the gas-phase reaction MoH2Cp2 + cyclo[NHSiH2NHSiH2] → MoH(cyclo[NSiH2NHSiH2])Cp2 + H2 (second reactant: a molecular model of a silazane ring of two Si; surface modeled: silicon nitride) was studied in ωB97M-V//ωB97X-D3(BJ) (remark: not checked against measurements; a structure keeps a stray imaginary mode), where its activation enthalpy ΔH‡ at 298 K for the singlet pathway from isolated reactants equals 236.8 kJ/mol.
the gas-phase abstraction Si(CH3)4 + CF3 → Si(CH2)(CH3)3 + CHF3 was studied in PW6B95-D3(BJ)//ωB97X-D3(BJ) (remark: the same calculation in ωB97M-V missed its lab check on activation energies), where its enthalpic barrier at 298 K from infinitely separated reactants along the doublet reaction path equals 30.3 kJ/mol.
Within r2SCAN-D4//ωB97X-D3(BJ), the gas-phase ligand exchange MoH2(EtCp)2 + SiH3N(CH3)2 → MoH(N(CH3)2)(EtCp)2 + SiH4 (remark: not checked against measurements; part of the path wasn't followed, so the barrier may be higher) is found to have an activation enthalpy ΔH‡ at 298 K for the singlet pathway from isolated reactants of 197.7 kJ/mol.
Within PBE0-D3(BJ)//ωB97X-D3(BJ), the gas-phase protolysis Ga(CH3)3 + HBr → Ga(CH3)2Br + CH4 (remark: the same calculation in ωB97M-V missed its lab check on activation energies) is found to have an activation enthalpy ΔH‡ at 298 K for the singlet pathway from isolated reactants of -2.1 kJ/mol.
the gas-phase proton-transfer reaction MoCl2F2 + HF → MoClF3 + HCl was studied in ωB97M-V//ωB97X-D3(BJ) (remark: this method missed its lab check on activation energies), where its TS enthalpy relative to isolated reactants (triplet surface, T = 298 K) equals 34.6 kJ/mol.
Within ωB97M-V//ωB97X-D3(BJ), the gas-phase proton-transfer reaction Si(OCH3)3(OH) + H2O → Si(OCH3)2(OH)2 + CH3OH (remark: this method missed its lab check on activation energies) is found to have an activation enthalpy ΔH‡ at 298 K for the singlet pathway from isolated reactants of 78.4 kJ/mol.
the gas-phase proton-transfer reaction SiBr2(OCH3)2 + CH3OH → SiBr(OCH3)3 + HBr was studied in PBE0-D3(BJ)//ωB97X-D3(BJ) (remark: the same calculation in ωB97M-V missed its lab check on activation energies), where its activation enthalpy ΔH‡ at 298 K for the singlet pathway from isolated reactants equals 42.5 kJ/mol.
the gas-phase proton-transfer reaction SiH3N(CH3)2 + PH3 → PH2SiH3 + HN(CH3)2 was studied in ωB97M-V//ωB97X-D3(BJ) (remark: this method missed its lab check on activation energies), where its activation enthalpy ΔH‡ at 298 K for the singlet pathway from isolated reactants equals 131.1 kJ/mol.
Within r2SCAN-D4//ωB97X-D3(BJ), the Zn(CH2)(CH3) + NH3 abstraction channel of the gas-phase Zn(CH3)2 + NH2 reaction (remark: the same calculation in ωB97M-V missed its lab check on activation energies) is found to have an enthalpic barrier at 298 K from infinitely separated reactants along the doublet reaction path of 9.7 kJ/mol.
gas-phase ligand exchange between SnCl2 and SiH2I2 to form SnClI and SiH2ClI was studied in ωB97M-V//ωB97X-D3(BJ) (remark: not checked against measurements), where its activation enthalpy ΔH‡ at 298 K for the singlet pathway from isolated reactants equals 35.8 kJ/mol.
Within r2SCAN-D4//ωB97X-D3(BJ), PtF6 + HN(CH3)2 → Pt(N(CH3)2)F5 + HF (protonolysis, gas phase) (remark: the same calculation in ωB97M-V missed its lab check on activation energies; strong spin-orbit coupling is left out) is found to have a TS enthalpy relative to isolated reactants (triplet surface, T = 298 K) of -80.1 kJ/mol.
the gas-phase proton-transfer reaction Sn(CH3)3(OH) + H2O → Sn(CH3)2(OH)2 + CH4 was studied in PBE0-D3(BJ)//ωB97X-D3(BJ) (remark: the same calculation in ωB97M-V missed its lab check on activation energies), where its activation enthalpy ΔH‡ at 298 K for the singlet pathway from isolated reactants equals 116.4 kJ/mol.
Within r2SCAN-D4//ωB97X-D3(BJ), the gas-phase proton-transfer reaction Ga(CH3O)2(CH3) + CH3OH → Ga(CH3O)3 + CH4 (remark: the same calculation in ωB97M-V missed its lab check on activation energies) is found to have an activation enthalpy ΔH‡ at 298 K for the singlet pathway from isolated reactants of 47.1 kJ/mol.
IrCl3 + (CH3)3CNH2 → Ir((CH3)3CNH)Cl2 + HCl (protonolysis, gas phase) was studied in r2SCAN-D4//ωB97X-D3(BJ) (remark: the same calculation in ωB97M-V missed its lab check on activation energies; strong spin-orbit coupling is left out), where its activation enthalpy ΔH‡ at 298 K for the singlet pathway from isolated reactants equals 3.2 kJ/mol.
Within PBE0-D3(BJ)//ωB97X-D3(BJ), the SiH3N(CH2)(CH3) + CHF3 abstraction channel of the gas-phase SiH3N(CH3)2 + CF3 reaction (remark: the same calculation in ωB97M-V missed its lab check on activation energies) is found to have an enthalpic barrier at 298 K from infinitely separated reactants along the doublet reaction path of 2.8 kJ/mol.
the gas-phase abstraction Al(CH3)2Cl + CF3 → Al(CH2)(CH3)Cl + CHF3 was studied in r2SCAN-D4//ωB97X-D3(BJ) (remark: the same calculation in ωB97M-V missed its lab check on activation energies), where its enthalpic barrier at 298 K from infinitely separated reactants along the doublet reaction path equals 18.0 kJ/mol.
gas-phase ligand exchange between WH2Br3 and SiH4 to form WH3Br2 and SiH3Br was studied in r2SCAN-D4//ωB97X-D3(BJ) (remark: not checked against measurements; strong spin-orbit coupling is left out), where its enthalpic barrier at 298 K from infinitely separated reactants along the doublet reaction path equals 60.7 kJ/mol.
the gas-phase protolysis Si(CH3)4 + CH3C(O)OH → Si(CH3)3(OC(CH3)(O)) + CH4 was studied in ωB97M-V//ωB97X-D3(BJ) (remark: this method missed its lab check on activation energies), where its activation enthalpy ΔH‡ at 298 K for the singlet pathway from isolated reactants equals 164.2 kJ/mol.
Within PBE0-D3(BJ)//ωB97X-D3(BJ), gas-phase ligand exchange between NbH2F3 and AlH3 to form NbH3F2 and AlH2F (remark: not checked against measurements; the saddle lies below the separated products) is found to have an activation enthalpy ΔH‡ at 298 K for the singlet pathway from isolated reactants of -108.3 kJ/mol.
the gas-phase oxidative addition Pt(acac)2 + CH3OH → PtH(CH3O)(acac)2 (acac: acetylacetonate) was studied in r2SCAN-D4//ωB97X-D3(BJ) (remark: the same calculation in ωB97M-V missed its lab check on activation energies), where its activation enthalpy ΔH‡ at 298 K for the singlet pathway from isolated reactants equals 161.1 kJ/mol.
Within r2SCAN-D4//ωB97X-D3(BJ), the gas-phase ligand exchange WH2Cp2 + SiCl4 → WHCp2Cl + SiHCl3 (remark: not checked against measurements) is found to have an activation enthalpy ΔH‡ at 298 K for the singlet pathway from isolated reactants of 144.2 kJ/mol.
the gas-phase protolysis Al(C2H5)(NH2)2 + NH3 → Al(NH2)3 + C2H6 was studied in CCSD(T)//ωB97X-D3(BJ) (remark: the same calculation in ωB97M-V missed its lab check on activation energies), where its activation enthalpy ΔH‡ at 298 K for the singlet pathway from isolated reactants equals 46.0 kJ/mol.
Within PBE0-D3(BJ)//ωB97X-D3(BJ), the gas-phase oxidative addition Rh(Me-amd)(CO) + CH4 → RhH(Me-amd)(CH3)(CO) (Me-amd: N,N'-dimethylacetamidinate) (remark: the same calculation in ωB97M-V missed its lab check on activation energies) is found to have an activation enthalpy ΔH‡ at 298 K for the singlet pathway from isolated reactants of -19.0 kJ/mol.
Within PBE0-D3(BJ)//ωB97X-D3(BJ), the gas-phase proton-transfer reaction SiHCl3 + HBr → SiHBrCl2 + HCl (remark: the same calculation in ωB97M-V missed its lab check on activation energies) is found to have an activation enthalpy ΔH‡ at 298 K for the singlet pathway from isolated reactants of 136.8 kJ/mol.
Within PBE0-D3(BJ)//ωB97X-D3(BJ), the gas-phase protolysis Co(CH2CHCH2)(CO)3 + CH3CH(CH3)OH → Co(CH3CH(CH3)O)(CO)3 + CH3CHCH2 (remark: the same calculation in ωB97M-V missed its lab check on activation energies) is found to have an activation enthalpy ΔH‡ at 298 K for the singlet pathway from isolated reactants of 90.3 kJ/mol.
the gas-phase proton-transfer reaction SiClI(CH3)2 + HI → SiClI2CH3 + CH4 was studied in ωB97M-V//ωB97X-D3(BJ) (remark: this method missed its lab check on activation energies), where its activation enthalpy ΔH‡ at 298 K for the singlet pathway from isolated reactants equals 184.7 kJ/mol.
Within ωB97M-V//ωB97X-D3(BJ), the gas-phase abstraction Pt(MeCp)(CH3)3 + O → Pt(cyclo[C(CH2)CHCHCHCH])(CH3)3 + OH (remark: this method missed its lab check on activation energies) is found to have a TS enthalpy relative to isolated reactants (triplet surface, T = 298 K) of 11.0 kJ/mol.
Within PBE0-D3(BJ)//ωB97X-D3(BJ), the gas-phase proton-transfer reaction TaBr5 + CH3CH2OH → Ta(CH3CH2O)Br4 + HBr (remark: the same calculation in ωB97M-V missed its lab check on activation energies) is found to have an activation enthalpy ΔH‡ at 298 K for the singlet pathway from isolated reactants of -14.3 kJ/mol.
Within PBE0-D3(BJ)//ωB97X-D3(BJ), the gas-phase proton-transfer reaction MoCl3F3 + HCl → MoCl4F2 + HF (remark: the same calculation in ωB97M-V missed its lab check on activation energies) is found to have an activation enthalpy ΔH‡ at 298 K for the singlet pathway from isolated reactants of 72.2 kJ/mol.